Ir2AuZn3 (110) surface (P4/mmm, No. 123), 8.7 Å film; LDA (remark: doubtful: it includes the strain energy of another functional's geometry); specific surface energy 1.98 J/m^2
InAl8 (I4/mmm), (001) surface, 4.0 Å film; r²SCAN+SOC; specific surface energy 0.92 J/m^2
SnSiGe2 (010) surface (Pmc21, No. 26), 21.3 Å film, hydrogen-capped; HSE; computed energy band gap 0.70 eV
Ba2CaB2Se5S (P1, No. 1); PET-OMAD-S (machine-learned potential); ΔH_f -1.18 eV/atom